compound	space group	case	method	remark	calculated energy band gap [eV]	lab value
Cu2SnSSe2	Cmc21	(110) surface, 5.9 Å film	optPBE-vdW	-	0.52	-
RhAsS	P213	(001) surface, 8.6 Å film	DFT-HSE06	-	0.68	bulk RhAsS (phase not stated): band gap 1.2 eV
CrRu3	Imm2	(100) surface, 5.3 Å film	r2SCAN+rVV10	-	0.00	-
MnCo2Al	-	thin film exposing the (110) face, thickness of about 10 Å, with substitution of the outermost Al by Sn	DFT-HSE06	-	0.00	-
PdCuZnAl	-	thin film exposing the (110) face, thickness of about 11 Å, with substitution of the outermost Al by In	DFT-HSE06	-	0.00	-
ZrTi5C6	C2/m	-	HISS	-	0.00	-
(100) Fe2Ni5 surface	C2/c	10.9 Å thin film	DFT-HSE06	-	0.00	-
BaCaAsF	P4/nmm	(101) surface, 8.4 Å film	DFT-HSE06	doubtful: the cells may differ in a second way, such as a distortion that only some of them made, so their differences needn't come from the stated change	1.96	-